DFT results

We ran r2SCAN+D3(BJ) on Zn2PI (P3m1) and found that its volume is 25.4 Å³/atom. We ran HSEsol on ordered InP0.2As0.8 (Cm) (-1.5% biaxial strain in the (001) plane) and found that its computed Eg is 0.49 eV.